formula & symmetry & case & method & remark & result \\
\hline
Sr2Sn & Fm-3m & - & hybrid DFT (HSE06) & - & calculated smallest direct gap 0.917 eV \\
Al2NP & P3m1 & -1% biaxial strain in the (0001) plane & DFT (PBEsol) & - & volume 14.8 Å³ per atom \\
W$_2$MoAl & Ama2 & - & optPBE-vdW & - & formation energy -0.12 eV per atom \\
TiSTe & P-6m2 & on the lattice of MoSTe & r2SCAN+D3(BJ) & doubtful & spin polarisation near the Fermi level 46.18 %; largest spin moment on one atom 0.445 μB \\
TaMo5 & P2/m & +2% uniaxial strain along [100], other dimensions held & CHGNet 0.3.0 (machine-learned potential) & - & energy relative to the unstrained cell 6.241 meV/atom; uniaxial stress, positive in tension 5.698 GPa \\
MgCd3S4 & C2/m & - & hybrid DFT (HSE06) & - & calculated smallest direct gap 1.762 eV \\
Ba3HfZrTiO9 & P3m1 & - & M06-SX & - & calculated smallest direct gap 4.914 eV \\
Mo3W2Ru & P4/mmm & on the lattice of Ta3W2Ru & WC & - & density of states within about 0.2 eV of the Fermi level 1.022 states/eV per atom \\
Ge$_3$As$_4$ & P6$_3$/m & - & DFT (PBEsol) & - & density of states within about 0.4 eV of the Fermi level 0.261 states/eV per atom \\
Sn$_2$S$_3$Se & P-1 & - & CHGNet 0.3.0+D3(BJ) (machine-learned potential) & - & volume 23.0 Å³ per atom \\
Al$_2$SSe$_2$ & Imm2 & - & hybrid DFT (HSE06) & - & calculated smallest direct gap 3.297 eV \\
InScMo2O8 & P-3m1 & on the lattice of InAlMo2O8 & DFT (PBEsol) & without LO-TO splitting & highest zone-center phonon 1017 cm⁻¹ \\